{"compound": "SiH3SiH2 adsorbed on Br-precovered Mo(110) with 6.2 Br atoms per nm²", "system": "1.12 nm² cell", "method": "RPBE//rev-vdW-DF2", "remark": "the same calculation in rev-vdW-DF2 missed its lab check on clean surfaces; an adsorbed state may be short-lived", "energy of formation from SiH4(g) and H2(g) [eV]": 0.13, "weakening of adsorption relative to the clean surface (positive if weaker) [eV]": 1.73}
{"compound": "F_O in low-density a-InGaZnO4 (5.24 g/cm³)", "system": "at an O site originally bonded to Ga at 1.82 Å, In at 2.15 Å, In at 2.19 Å, Fermi level at the conduction band minimum, against ½F2 and ½O2", "method": "HSE06 (relaxed in HSE06)", "remark": "a learned potential made the glass; not checked against measurements; one site in one model", "ΔEf (charge +1) [eV]": -0.82}
{"compound": "O_i point defect near the interface of a-Al2O3 on a-InGa3Zn2O8", "system": "0.9 Å into the amorphous InGa3Zn2O8 from interface 2, bonded to 1 Al + 1 Ga + 1 O at charge +2, bonded to 1 Ga + 1 In + 1 Zn at charge -2, Fermi level at the VBM of amorphous InGa3Zn2O8, against O2 molecules", "method": "r2SCAN", "remark": "one site in one model; includes a wider rearrangement of the stack; the defect moves or rebonds away from this site; not converged with the cell's size; its depth differs with its charge; not checked against measurements", "ΔEf, charge state -1 [eV]": 1.58, "ΔEf, charge state -2 [eV]": 2.03}
{"compound": "Mo(NH2)(CO)5* on the Mo/N-terminated β-Mo2N(001) surface", "method": "r2SCAN+rVV10//rev-vdW-DF2", "remark": "the same calculation in rev-vdW-DF2 missed its lab check", "formation energy with Mo(s), CH4(g), H2O(g), NH3(g) and H2(g) as reference species [eV]": 6.75}
{"compound": "NH2 adsorbed on Ru(0001) precovered with 2.0 tmm per nm²", "system": "1.02 nm² cell, tmm: trimethylenemethane", "method": "rev-vdW-DF2", "remark": "this method missed its lab check on clean surfaces", "energy of formation from NH3(g) and H2(g) [eV]": -0.63, "weakening of adsorption relative to the clean surface (positive if weaker) [eV]": 0.11}
{"compound": "SiClF2 adsorbed on the (110) facet of Mo5Si3 with Si as the terminating layer", "method": "optB88-vdW//rev-vdW-DF2", "remark": "the same calculation in rev-vdW-DF2 missed its lab check", "E_f (vs. HF(g), SiH4(g), HCl(g), H2(g)) [eV]": -4.44}
{"compound": "CH2OH adsorbed on Ni-terminated δ-Ni2Si(100) (axes b < a < c)", "method": "r2SCAN+rVV10//rev-vdW-DF2", "remark": "the same calculation in rev-vdW-DF2 missed its lab check", "formation energy relative to CH4(g), H2O(g) and H2(g) [eV]": 1.04}
{"compound": "CH3O on Si-terminated h-MoSi2(10-11)", "method": "optB88-vdW//rev-vdW-DF2", "remark": "the same calculation in rev-vdW-DF2 missed its lab check", "formation energy relative to CH4(g), H2O(g) and H2(g) [eV]": -0.30}
{"compound": "CH2C(CH2)NH2 adsorbate on Cu(111)", "method": "r2SCAN+rVV10//rev-vdW-DF2", "remark": "the same calculation in rev-vdW-DF2 missed its lab check", "formation energy relative to CH4(g), NH3(g) and H2(g) [eV]": 3.04}
{"compound": "SiHCl adsorbed on Rh(111)", "method": "r2SCAN+rVV10//rev-vdW-DF2", "remark": "the same calculation in rev-vdW-DF2 missed its lab check; the slab's lower magnetic state isn't used", "formation energy relative to SiH4(g), HCl(g) and H2(g) [eV]": -2.94}
{"compound": "CHCHCHC* on Si-terminated C54-TiSi2(111)", "method": "optB88-vdW//rev-vdW-DF2", "remark": "the same calculation in rev-vdW-DF2 missed its lab check; the surface itself rearranges", "energy of formation from CH4(g) and H2(g) [eV]": 4.59}
{"compound": "Co(CO)(NO) on Co/Si-terminated CoSi(100)", "method": "RPBE//rev-vdW-DF2", "remark": "the same calculation in rev-vdW-DF2 missed its lab check", "formation energy with Co(s), CH4(g), H2O(g), NH3(g) and H2(g) as reference species [eV]": 3.50}
{"compound": "F on O's site in amorphous In-Ga-Zn oxide (In:Ga:Zn = 3:2:1)", "system": "at an O site originally bonded to Ga at 1.84 Å, In at 2.08 Å, In at 2.11 Å, Fermi level at the conduction band minimum, against ½F2 and ½O2", "method": "HISS", "remark": "a learned potential made the glass; not checked against measurements; one site in one model; includes a lasting rearrangement of the glass", "ΔEf (charge -1) [eV]": 0.77}
{"compound": "interstitial O in amorphous In-Zn-O with an In/Zn atomic ratio of 5/1", "system": "at a site where it rests at charge 0 as a peroxide ion, with O bonded to Zn at 1.95 Å, In at 2.36 Å, and O bonded to Zn at 2.12 Å, In at 2.15 Å, Fermi level at the conduction band minimum, against ½O2", "method": "HSE06", "remark": "a learned potential made the glass; not checked against measurements, and a related check on crystals missed; a single hole may be bound too weakly; one site in one model", "ΔEf (charge -1) [eV]": 0.87}
{"compound": "AlBrCl3 adsorbed on the (110) facet of Al3Ti with Al as the terminating layer", "method": "RPBE//rev-vdW-DF2", "remark": "the same calculation in rev-vdW-DF2 missed its lab check; some starts fell apart, so it may be short-lived", "ΔEf [Al(s), HBr(g), HCl(g), H2(g) reference] [eV]": -4.73}
{"compound": "CHCNCH adsorbate on Ir(111)", "method": "rev-vdW-DF2", "remark": "this method missed its lab check", "formation energy relative to CH4(g), NH3(g) and H2(g) [eV]": 3.80}